Computed values

[r2SCAN+rVV10] Bi23MoSbAs7Te24 (Cm) (remark: the magnetic order is undecided): net spin moment = 0.05 μB per atom
[r2SCAN+rVV10] tetragonal MgCd3Te4 (#121): bulk modulus = 42 GPa
[r²SCAN] NiNbO4 (C2/m) (remark: the magnetic order is undecided): net spin moment = 0.17 μB per atom
[r²SCAN] orthorhombic ZrRuTe (#62): calculated E_g = 0.00 eV
[r²SCAN] orthorhombic Ni5Ga2Al (#65), (221) surface, spin polarisation off: surface energy σ = 1.70 J/m2
[r2SCAN+rVV10] orthorhombic Tl3AgI4 (#59), (111) surface: surface energy σ = 0.27 J/m2
[r2SCAN+rVV10] trigonal SrCd2As2 (#164), neutral Sr vacancy, in the strontium-rich limit: energy of formation = 4.49 eV
[HSE06] GeSi (P-3m1): calculated E_g = 0.72 eV; vs observed: Si0.5Ge0.5 (alloy, amorphous): optical gap = 1.45 eV (film, hydrogenated a-Si,Ge:H, about 50 at.% Ge, glow discharge, Tauc plot)
[HSE06] triclinic Na2Mg4GaAlTe8 (#1): calculated direct band gap = 2.53 eV, calculated band gap in the presence of spin-orbit coupling = 2.30 eV
[r2SCAN+rVV10] monoclinic Ge2SiO6 (#12): formation energy from the elements = -2.18 eV atom⁻¹
[HSE06] TlY2BiO7 (P-1): calculated direct band gap = 2.71 eV
[r²SCAN] monoclinic Ba2NiGe2 (#12): formation energy from the elements = -0.48 eV atom⁻¹